First-principles data

According to LDA, Ti3AlC [Pm-3m] has an E_f of -0.65 eV/atom.
According to PBE+D3(BJ), Al2SeS [P3m1] has an E_f of -0.78 eV/atom.
At the PET-OMat-S (machine-learned potential) level, ordered Cd0.75Mg0.25S [Cmmm] shows an E_f of -0.73 eV/atom.
At the AM05 level, GaAlP2 [Cm] (Cm order with 50% unlike pairs) (remark: doubtful: it includes the strain energy of another functional's geometry) shows an E_f of -0.47 eV/atom.
At the PBEsol level, Sn2SbVO6 [Pmm2] shows an E_f of -1.44 eV/atom.
At the PBEsol level, BaCaTi2O6 [P4/mmm] shows an E_f of -3.21 eV/atom.
At the rev-vdW-DF2 level, SnGeO2 [Cm] shows an E_f of -1.24 eV/atom.
According to r²SCAN+SOC, AgCuTcCl6 [R3] (remark: doubtful: it includes the strain energy of another functional's geometry) has an E_f of -0.71 eV/atom.
At the LDA level, ZnSnO2 [P4/nmm] shows an E_f of -1.30 eV/atom.
According to MACE-MPA-0+D3(BJ) (machine-learned potential), Cd2SnZnO4 [Pm] has an E_f of -1.27 eV/atom.
According to LDA, YSc6InN8 [Pm] has an E_f of -1.97 eV/atom.
According to PBE+D3(BJ), ordered In0.5Ga0.5Te [R3m] has an E_f of -0.27 eV/atom.
According to PET-OMAD-S (machine-learned potential), Al2B2N3As [P3m1] (remark: doubtful: it includes the strain energy of another functional's geometry) has an E_f of -0.70 eV/atom.
At the PBEsol level, yellow-phase CsSnI3 [Pnma] shows an E_f of -1.14 eV/atom.
According to PBE+D3(BJ), Ta2Pt2S5Se3 [Pm] has an E_f of -0.61 eV/atom.
At the SevenNet-0+D3(BJ) (machine-learned potential) level, InGaAl2N4 [P-42m] shows an E_f of -0.87 eV/atom.
According to PET-OMat-S (machine-learned potential), NiPd [P-6m2] has an E_f of 0.08 eV/atom.
At the SevenNet-0 (machine-learned potential) level, Ge3S2Se [I4/mmm] shows an E_f of -0.16 eV/atom.
At the LAK level, Ru3NiSi8 [R-3m] (remark: doubtful: it includes the strain energy of another functional's geometry) shows an E_f of -0.18 eV/atom.
According to MACE-MPA-0+D3(BJ) (machine-learned potential), Mg2ScGa3O8 [Cm] has an E_f of -2.58 eV/atom.
At the PBE level, ordered ZnSe0.5Te0.5 [P3m1] (remark: doubtful: it includes the strain energy of another functional's geometry) shows an E_f of -0.51 eV/atom.
According to LDA, ordered Cu2S0.5Se0.5 [Amm2] (remark: doubtful: it includes the strain energy of another functional's geometry) has an E_f of -0.02 eV/atom.
According to PET-OMat-S (machine-learned potential), MgCu4S4Se [R3m] has an E_f of -0.38 eV/atom.
According to MS2, W2Ta2Si3Ge [Pmm2] has an E_f of -0.03 eV/atom.